Simulation summary

We ran DFT (PBE) on Cu2OSe (P-4m2, #115) (at a (001) biaxial strain of -1.6%, indices referred to the ordered structure's axes) and found that its N(E) within ~0.4 eV of EF is 0.414 states/eV per atom. When a neutral Ru vacancy defect (Vac_Ru) (10-fold site) in Ga4Ru3 (P-1, #2) (35 atoms/cell) is calculated with r2SCAN meta-GGA, the N(E) within ~0.4 eV of EF is 0.642 states/eV per atom. We ran DFT (PBE) on Sb replacing Ge (Sb_Ge) in ordered Ge0.25Si0.75 (C2, #5) (12.5% Sb-doped) and found that its N(E) within ~0.4 eV of EF is 0.192 states/eV per atom. We ran DFT (PBEsol) on ordered Na0.5Li0.5Ga4 (C2/m, #12) and found that its N(E) within ~0.4 eV of EF is 0.228 states/eV per atom.